## gas-phase dissociation AlMe(NEtMe) → AlMe + NEtMe
B2GP-PLYP-D3(BJ)//ωB97X-D3(BJ) results
remark: not checked against measurements
bond dissociation energy at 0 K: 2.41 eV